Simulation summary

vdW-DF3-opt2 gives rhombohedral potassium metaantimonate in R3̄ an enthalpy of formation of -1.7 eV/atom.

rev-vdW-DF2 predicts that 6R-plumbous iodide has an enthalpy of formation of -0.6 eV/atom. Experiment gives PbI2 (trigonal, P-3m1) a formation enthalpy of -175.5 kJ/mol (298 K).